formula; case; method; remark; energy change on moving the solute from an interstitial site in bulk Mo to the most stable segregation site [eV]
C solute atom at the [1-10]-axis Σ3 symmetric tilt CSL boundary on the (112) plane of bcc Mo; one segregated atom for every 0.73 nm² of boundary; RPBE; the same calculation in r2SCAN missed its lab check; -1.23